DFT results

Formula & Symmetry & System & Theory & Remark & ΔE_sub [eV] \\
\hline
Au1 Se1 Tl1 & C2/m & Sb dopant on a Se site, 1 out of 12 & r2SCAN meta-GGA & - & 1.4 \\
CuAu-ordered copper aluminum selenide & - & Zn dopant on a Cu site, 1 out of 8 & vdW-DF2 & doubtful: it includes the strain energy of another functional's geometry & 0.7 \\
Ca1 Zn1 & R-3m & Li dopant on a Zn site, 1 out of 14 & GGA-PBEsol & - & 0.8 \\
Ag2 Pd5 Te1 & I4mm & I dopant on a Te site, 1 out of 4 & r2SCAN meta-GGA & - & 1.5 \\
Mg3 Mn1 O4 & Cmmm & Fe dopant on a Mn site, 1 out of 8 & HSE06 hybrid DFT & doubtful: it includes the strain energy of another functional's geometry & 0.7 \\
LiNbO3-type zinc metatitanate & R3c & Cu dopant on a Zn site, 1 out of 8 & SevenNet-0 (machine-learned potential) & doubtful & 2.1 \\
Cu3Au-type PtNi3 & - & Rh dopant on a Ni site, 1 out of 24 & r2SCAN meta-GGA & - & 0.2 \\
α-AgGaO2 & R-3m & Al substituting for Ga, 1 in 13 & PET-OMat-S (machine-learned potential) & - & -2.9 \\